{"formula": "amorphous HfO2 with 6.7 F atoms/nm²", "case": "intact adsorbed H2S, adsorption density 0.84 nm⁻²", "xc": "r²SCAN on r²SCAN+rVV10 geometries", "remark": "one small patch, and a learned potential made the glass; the surface is metastable, as it has a lower form", "adsorbate-induced vacuum level shift relative to the adsorbate-free surface [eV]": -0.46}
{"formula": "4H-SiC", "sg": "P63mc", "case": "C on Si's site next to C on Si's site, 4H polytype, charge +1, spin 1/2, on the quasi-cubic site of Si and the quasi-cubic site of Si, about C1 symmetry, nucleus: C with 1 C at 1.56 Å and 2 Si at 1.90 to 1.91 Å, with the most spin", "xc": "r²SCAN on HSE06 geometries", "Voronoi spin population of the atom [electrons]": 0.684}
{"formula": "gaseous LaCp2(SiH3)⁺", "case": "doublet, rearranged, cation of: bis(cyclopentadienyl)(silyl)lanthanum", "xc": "ωB97X-D3(BJ)", "d_min(La–C) [Å]": 2.706, "distance between La and Si [Å]": 3.123}
{"formula": "the reaction Ir(acac)(CO)2* → Ir(acac)(CO)* + CO* on Ir(111) precovered with 15.5 Zn per nm²", "case": "1.61 nm² cell, acac: acetylacetonate", "xc": "RPBE//rev-vdW-DF2", "E_TS − E(gas-phase reactant) [eV]": 1.92}
{"formula": "reactant complex of the gas-phase protolysis Ti(N(CH3)2)2Cl2 + N2H4 → Ti(N(CH3)2)(NH2NH)Cl2 + HN(CH3)2", "case": "spin multiplicity 1", "xc": "ωB97X-D3(BJ)", "interatomic distance R(Ti-N) for the bond cleaved during the reaction [Å]": 1.84, "Ti–N Mayer BO (bond cleaved in the reaction)": 1.19, "interatomic distance R(H-N) for the bond cleaved during the reaction [Å]": 1.01, "H–N Mayer BO (bond cleaved in the reaction)": 0.95, "Ti–N separation for the bond created by the reaction [Å]": 2.36, "bond order (Mayer) of the Ti–N bond formed on going from reactants to products": 0.34}
{"formula": "interstitial H near the interface of amorphous SiO2 on β-Ga2O3(-201)", "case": "5.2 Å into the β-Ga2O3 from interface 1, bonded to 1 O at charge +1, bonded to 1 Ga at charge -1", "xc": "HISS", "remark": "one site in one model; shallow levels aren't counted; its depth differs with its charge", "favored defect charge state with the Fermi level at E_V of β-Ga2O3 [e]": 1, "stable charge state q for E_F at conduction-band minimum of β-Ga2O3 [e]": -1}
{"formula": "periclase (MgO)", "case": "native O interstitial (O_{i}), net spin moment: 1 μB for charge +1, 0 μB for charge 0", "xc": "HSE06", "(+1/0) level relative to the valence band maximum [eV]": 0.57, "(+1/0) level's depth below the conduction band minimum [eV]": 5.97}
{"formula": "Se-substituted AlSb (F-43m, 1.56% Se occupancy on the Sb site, 2.7×10²⁰ cm⁻³)", "case": "periodic impurity array (q = 0), undoped r2SCAN+rVV10 latt. params., w/o SOC", "xc": "r2SCAN", "remark": "not checked against measurements; its carriers are neither clearly free nor bound", "E_V(doped) − E_V(undoped) with the host cores aligned [eV]": -0.023, "remaining spectral weight at the top of the valence band [%]": 98, "Se contribution to the valence band maximum [%]": 0.3}
{"formula": "bare Mo(110)", "case": "Cl atom (bonded to Si, and to Mo of the surface; one of 2 alike) of intact adsorbed SiCl2, coverage 0.89 per nm²", "xc": "r²SCAN ΔSCF on r²SCAN+rVV10 geometries", "remark": "not checked against measurements; at best metastable, as a reacted form is lower", "Cl 2p3/2 BE shift (after adding the work function of the surface without adsorbates, reference: Cl attached to Si in SiCl2 vapor) [eV]": -2.58, "Cl 2p3/2 BE shift, initial-state part (adsorbate-free surface WF added, reference: Cl bonded to Si in gas-phase SiCl2) [eV]": 0.41, "Cl 2p3/2 BE shift due to final-state effects, referenced to Cl bound to Si in SiCl2 vapor (WF of the adsorbate-free surface added to the BE) [eV]": -2.99}
{"formula": "non-crystalline In–Ga–Zn oxide with [In]:[Ga]:[Zn] = 2:3:1", "case": "nearest metal to an H on metal at an O vacancy holding one H (charge +1)", "xc": "r²SCAN ΔSCF", "remark": "not checked against measurements; a learned potential made the glass; some sites include a lasting rearrangement of the glass", "1σ spread of the Ga 2p core-level binding-energy shift over 20 sites where that atom is Ga [eV]": 0.28}
{"formula": "theta-Al2O3", "sg": "C2/m, no. 12", "case": "defect pair of an O vacancy and a Hf dopant on an Al site (V_{O}–Hf_{Al}), charge 0, spin 1/2, on the Al site with 6 O at a mean 1.93 Å and the O site with 3 Al at a mean 1.79 Å, about Cs symmetry, nucleus: Al with 4 O at 1.74 to 1.80 Å, 5.07 Å from the atom with the most spin, mean of 2 alike", "xc": "HSE06", "remark": "the isotropic part lacks core polarization", "isotropic ²⁷Al HFCC [MHz]": 13.7, "axial part b of the aluminum-27 hyperfine interaction (A∥ = A_iso + 2b) [MHz]": 1.01}
{"formula": "MoP", "sg": "P-6m2, no. 187", "case": "Na diffusing by the vacancy mechanism, Mo sublattice, paired with V_Mo, rich limits at the elemental references or the onset of spontaneous vacancy formation, other compounds not considered", "xc": "PBEsol on r²SCAN geometries", "remark": "the same calculation in r2SCAN missed its lab check; a structure wasn't relaxed in its final electronic state; diffusion in real samples may be far faster", "Mo-rich activation energy for diffusion via equilibrium vacancies [eV]": 6.26, "P-rich activation energy for diffusion via equilibrium vacancies [eV]": 4.74}
{"formula": "zinc-blende AlAs", "sg": "F-43m, no. 216", "case": "defect pair of an Al vacancy and an O dopant on an As site (V_{Al}–O_{As}), charge 0, C3v symmetry, local vibrational mode: the highest of 5, 2-fold degenerate", "xc": "r2SCAN", "remark": "the ground state's spin is unsure", "harmonic vibrational frequency [1/cm]": 474, "harmonic frequency calculated in the 64-atom host supercell with one k-point [1/cm]": 480, "harmonic frequency ω with the defect oxygen atom labeled as ¹⁸O instead of ¹⁶O [1/cm]": 454}
{"formula": "elementary step Al(CH3)2Cl* → Al(CH3)Cl* + CH3* on the Al/Sc termination of Al3Sc(111) in the presence of 10.3 preadsorbed Sc atoms/nm²", "case": "lateral cell area: 1.16 nm²", "xc": "RPBE//rev-vdW-DF2", "remark": "the surface itself rearranges; the program warned about an electronic state; an adsorbed state may be short-lived; it may split as it lands; the barrier may be too high, as the path starts above the reactants' lowest state", "intrinsic activation energy of the surface step, from the adsorbed reactant [eV]": 1.00}
{"formula": "cubic CdS", "sg": "F-43m, no. 216", "case": "Bi dopant on a Cd site (Bi_{Cd})", "xc": "r²SCAN with HSE06 band edges", "remark": "a further charge may be stable", "most positive stable charge state [e]": 1, "minimum stable charge state [e]": 0.00}
{"formula": "α-GaN", "case": "defect pair of a Mn dopant on a Ga site and a B dopant on a Ga site (Mn_{Ga}–B_{Ga}), ground-state configuration in each charge state", "xc": "HSE06", "remark": "not checked against measurements", "ΔE^f (q = 0, hydrostatic, ΔV/V_0 = -1.5%) [meV]": -236, "ΔE^f (q = 0, hydrostatic, ΔV/V_0 = +1.5%) [meV]": 225, "formation enthalpy change of the defect in charge state 0 with -2% equibiaxial strain in the (001) plane [meV]": -499, "formation enthalpy change of the defect in charge state 0 with +2% equibiaxial strain in the (001) plane [meV]": 356, "E_form(ε = -1%) − E_form(ε = 0), uniaxial σ ∥ [100], q = 0, lowest-energy orientation [meV]": -106, "E_form(ε = +1%) − E_form(ε = 0), uniaxial σ ∥ [100], q = 0, lowest-energy orientation [meV]": 29}
{"formula": "amorphous In-Ga-Zn oxide (In:Ga:Zn = 5:1:6)", "case": "O atom (bonded to 1 Ga and 3 Zn; to 1 Ga and 2 Zn without the defect; 3.43 Å from the defect) at interstitial H (charge -1; as a hydroxyl; nearest metals In at 2.7 Å, Zn at 2.7 Å, Ga at 2.8 Å, Zn at 2.8 Å and Zn at 3.3 Å)", "xc": "r2SCAN", "remark": "not checked against measurements; a learned potential made the glass; it may ionize in a larger cell; metals trap two of the electrons, and in HSE06 such forms are almost never as stable as charge +1; without the cell's charged background, about 0.2 eV higher per unit of positive charge; with the core hole its sign may differ", "initial-state O 1s core-level binding energy shift relative to the O average in the defect-free film [eV]": 0.15, "O 1s binding energy shift without final-state effects, relative to the same atom in the absence of the defect [eV]": 0.23}
{"formula": "alpha-quartz SiO2", "sg": "P3221", "case": "Zr on Si's site next to interstitial Cu, charge +2, spin 1/2, about C1 symmetry, nucleus: O with 2 Si at 1.64 to 1.66 Å and 1 Cu at 2.28 Å, 2.28 Å from the atom with the most spin", "xc": "r²SCAN on HSE06 geometries", "C_Q(¹⁷O) [MHz]": -4.40, "Voronoi spin population of the atom [electrons]": 0.033}
{"formula": "Si(100)-(2×1):F with one F per dimer Si atom", "case": "one impact of a neutral 50 eV Ar atom, normal incidence, aimed 0.1 Å from the highest Si atom, on a line passing 0.59 Å from an F 1.5 Å above the top and 0.10 Å from an Si at the top, slab at 0 K, at the moment of greatest force on the projectile", "xc": "r2SCAN", "remark": "not checked against measurements; one trajectory, not a mean", "PE vs. resting slab + distant projectile [eV]": 15.79}
{"formula": "nitrogen vacancy near the Si2N2O/Si(001) interface", "case": "3-coordinated site (all Si) in amorphous Si2N2O, 2.4 Å away from interface 1", "xc": "HSE06", "remark": "one site in one model; the defect moves or rebonds away from this site; this method missed its lab check", "effective Hubbard correlation energy U of the defect at charge 0 [eV]": -0.87}
{"formula": "P-stacked heterobilayer of GaSe-structured AlS over HfS2 with the AbC BccB stacking sequence", "case": "sites labeled bottom to top, uppercase for anions and lowercase for cations, strained to the same lattice parameter", "xc": "rev-vdW-DF2 with spin-orbit coupling", "remark": "not checked against measurements", "calculated E_g [eV]": 0.95}
{"formula": "Ga-O bond cleavage of cluster Ga(OH)2(H2O)-OGa(OH)2(H2O) (modelling Ga2O3) by aqueous oxalic acid", "case": "3 extra explicit H2O, [etchant] = 1 M, incoming ligand coordinates to the metal first", "xc": "LC-ωPBE-D3(BJ)/SMD//B3LYP-D4", "remark": "this method missed its lab check; no saddle was found, so a constrained structure stands in for it; includes the metal's uptake of water; the metal may hold too few waters; forms with a further bridge, which can be much lower, were left out", "G(TS2) − ΣG(isolated reactants) for the Ga–O bond-forming step at 25 °C [kJ/mol]": -26.4}
{"formula": "nitrided SiO2 on the polar faces of 4H-SiC", "case": "Si atom (bonded to 1 H at 1.48 Å and 3 C at 1.88 Å; bonded to the added H; 0.8 Å into the 4H-SiC from the interface at the Si face (0001) of 4H-SiC) at an O vacancy with added 2 H (charge +2; 1.3 Å into the amorphous SiO2 from the interface at the Si face (0001) of 4H-SiC) in a stack", "xc": "HSE06", "remark": "one small model of the interface", "ground-state Si partial charge from intrinsic atomic orbitals [e]": 0.93}
{"formula": "alpha-Ge", "case": "defect pair of interstitial F and a monovacancy (F_{i}–V_{Ge}), at the measured lattice, charge 0, spin 1/2, about Cs symmetry, nucleus: Ge with 4 Ge at 2.45 Å, 6.15 Å from the atom with the most spin", "xc": "HSE06", "remark": "sensitive to the k-mesh; the isotropic part lacks core polarization", "a_iso(⁷³Ge) [MHz]": -9.68, "⁷³Ge anisotropic hf coupling A_aniso (A∥ = A_iso + 2A_aniso) [MHz]": -1.28}